Calculated properties

crystal  space group  theory  surface energy [J/m2]
Hf2 Sn1(011)  Pnma, orthorhombic  r2SCAN+rVV10  1.8